Task: estimate the r2SCAN+rVV10 result for charge-compensated La/Al co-doped polar orthorhombic ZrO$_2$ (Pca2_1) with La on 3.12% and Al on 3.12% of cation sites and vacancies on 1.56% of O sites (zero stress, one Zr$_{30}$LaAlO$_{63}$ special quasirandom structure (SQS)).
Answer: volumetric mass density 5.984 g/cm^3 and effective polar phonon frequency 301 cm⁻¹

Q: What does r2SCAN+rVV10 give for charge-compensated Cd-doped tetragonal ZrO$_2$ (P42/nmc) with Cd on 9.38% of cation sites and vacancies on 4.69% of O sites (zero stress, one Zr$_{29}$Cd$_3$O$_{61}$ special quasirandom structure (SQS)) (remark: the tetragonal cell is distorted, and is tetragonal only on average)?
A: The volumetric mass density is 6.113 g/cm^3 and the effective polar phonon frequency is 256 cm⁻¹.